First-principles data

Formula	Case	Theory	Remark	Result
the aqueous cleavage of the Si-N bond of SiF3-NHSiH3 (a cluster model of silicon nitride) by HF	6 further explicit waters, etchant at 1 mol/L, associative path	PBE0-D3(BJ)/SMD//B3LYP-D4	this method missed its lab check	Gibbs energy of the third intermediate relative to the separated reactants (adduct, 25 °C) -44.4 kJ/mol; Gibbs energy of the fourth transition state relative to the separated reactants (Si-N breaks and H transfer, 25 °C) -8.3 kJ/mol; Gibbs energy of the product complex relative to the separated reactants (25 °C) -48.6 kJ/mol
SiF3-NHSiH3 + H3O⁺ acid hydrolysis reaction in water (Si–N cleavage, silicon nitride cluster model)	6 added explicit waters, c(etchant) = 1 mol/L, along the associative path	ωB97M-V/C-PCM//B3LYP-D4	this method missed its lab check	Gibbs energy of the third intermediate relative to the separated reactants (adduct, 25 °C) 2.0 kJ/mol; Gibbs energy of the product complex relative to the separated reactants (25 °C) -37.9 kJ/mol
the aqueous cleavage of the Si-O bond of Si(OSi(OH)3)F2-OSi(OH)3 (a cluster model of SiO2) by acid hydrolysis with H3O⁺	3 further explicit waters, etchant at 1 mol/L, associative path	PBE0-D3(BJ)/SMD//B3LYP-D4	this method missed its lab check; probably too high, as the hydronium must stay beside the bond	Gibbs energy of the third intermediate relative to the separated reactants (adduct, 25 °C) 70.4 kJ/mol; Gibbs energy of the fourth transition state relative to the separated reactants (Si-O breaks, 25 °C) 73.7 kJ/mol; Gibbs energy of the product complex relative to the separated reactants (25 °C) 42.0 kJ/mol
the aqueous cleavage of the Si-Si bond of SiH(NH2)2-SiH3 (a cluster model of silicon-rich nitride) by water	3 further explicit waters, in pure water, associative path	PBE0-D3(BJ)/SMD//B3LYP-D4	this method missed its lab check	Gibbs energy of the third intermediate relative to the separated reactants (adduct, 25 °C) -21.7 kJ/mol; Gibbs energy of the fourth transition state relative to the separated reactants (Si-Si breaks, 25 °C) 9.0 kJ/mol; Gibbs energy of the fourth intermediate relative to the separated reactants (with the bond broken and a new group on the center, 25 °C) -26.7 kJ/mol; Gibbs energy of the fifth transition state relative to the separated reactants (H transfer, 25 °C) -22.2 kJ/mol; Gibbs energy of the product complex relative to the separated reactants (25 °C) -107.3 kJ/mol
Si-O bond breaking by H2O, with assistance from H3PO4, in the water-solvated Si(OSiH3)2F-OSiH3 cluster model of SiO2	3 added explicit waters, c(etchant) = 1 mol/L, along the associative path	ωB97M-V/C-PCM//B3LYP-D4	this method missed its lab check	Gibbs energy of the third intermediate relative to the separated reactants (adduct, 25 °C) 55.4 kJ/mol